ωB97M-V/C-PCM//B3LYP-D4 run on H3O⁺-mediated hydrolysis of the Si–C bond of the SiC or SiCO model cluster Si(OH)2F-CH2SiH3 in water, 3 extra explicit H2O, [etchant] = 1 M, direct route, no adduct (remark: this method missed its lab check; no saddle was found, so a constrained structure stands in for it; probably too high, as the hydronium must stay beside the bond) finished: Gibbs energy of the second transition state relative to the separated reactants (Si-O forms, Si-C breaks and H transfer, 25 °C) = 169.7 kJ/mol
HSE06 on r²SCAN+rVV10 geometries run on a free-standing (001) film of 5 cation layers cut from anatase (I41/amd) TiO2, bare (remark: not checked against measurements; these methods wrongly put other TiO2 phases below rutile) finished: ΔE vs. bulk rutile (P42/mnm) = 297.8 meV per cation, E_bulk(parent crystal) − E_bulk(rutile, P42/mnm) = -91.7 meV per cation